First-principles data

Calculations on Ca<sub>2</sub>RbCl<sub>5</sub> [No. 71] (strained +3.6% in shear between [010] and [100]) with HSE06+BSE yield a binding energy of the lowest Q = 0 exciton of 0.774 eV, an E<sub>opt</sub> (first bright exciton) of 5.369 eV and a real part of the complex refractive index at 589 nm with excitonic effects of 1.808.
With DFT (LDA), we obtain for Pb3HgSe4 [P4/mmm] (remark: doubtful: it includes the strain energy of another functional's geometry) an enthalpy of formation of -0.37 eV atom⁻¹.
Calculations on Zn<sub>3</sub>NiSc<sub>2</sub> [No. 166] with DFT (r2SCAN) yield an ab-plane electron-phonon resistivity at room temperature of 25.31 μΩ cm, a phonon-limited electrical resistivity ρ<sub>c</sub> at room temperature of 25.23 μΩ cm, an electron-phonon coupling strength λ of 0.468 and an electron mean free path at room temperature of 4.525 nm.
With DFT (LDA), we obtain for CuHg [No. 187] an enthalpy of formation of 0.17 eV atom⁻¹.
Calculations on L10 IrMn [P4/mmm] (+2.25% uniaxial strain along [001]) with DFT (r2SCAN) yield a total magnetic moment per atom of 0.00 Bohr magnetons per atom.
Calculations on TiSnS4 [P-3m1] (+2.25% biaxial strain in the (0001) plane) with PBEsol+DMFT yield a largest long-lived d-shell local moment in the paramagnetic state of 0.015 μB and a largest instantaneous d-electron local moment of 1.412 μB.
With r2SCAN+rVV10, we obtain for Si<sub>2</sub>CN<sub>4</sub> [No. 41] (ε_[100] = +2.4%, uniaxial) an average volume per atom of 13.3 Å3/atom.
With r2SCAN+D3(BJ), we obtain for SnSr<sub>2</sub>I<sub>6</sub> [No. 12] (+1.5% biaxial strain parallel to (001)) a lowest zone-center optical phonon frequency (negative if imaginary) of 18.61 cm⁻¹.